Computed values

crystal & space group & system & method & remark & result \\
\hline
monoclinic Ba2NbN3 & C2/c & - & r²SCAN+rVV10 & - & density 5.71 g/cm³; energy above competing phases -113 meV/atom; cohesive energy 5.58 eV/atom \\
tetragonal NaZnAs & P4/nmm & - & DFT (r2SCAN) & - & energy of the cheapest swap of two unlike atoms 1.97 eV \\
tetragonal NdHfIr & P4/nmm & - & DFT (r2SCAN) & 4f moments left out & magnetic moment 0.0 μB/atom \\
monoclinic Sr3Cu2Ga3 & C2/m & (201) surface & DFT (r2SCAN) & - & surface energy 0.7 J/m2 \\
monoclinic HfZr2C2 & C2/c & interstitial Zn atom & DFT (r2SCAN) & - & binding energy of one added Zn atom -1.66 eV; voltage for one added Zn atom -0.83 V; volume that one added Zn atom takes up 14.1 Å³; change of the cell's net moment with one Zn atom added 0.00 μB \\
monoclinic CoNi3Ge4 & Pm & (10-1) surface & DFT (r2SCAN) & - & surface energy 1.6 J/m2 \\
A15 Zr3Hg & - & - & RPBE & - & adsorption energy of H by RPBE -0.97 eV \\
NaNiIO6 & P312 & - & r²SCAN+U & - & formation energy -0.8 eV/atom \\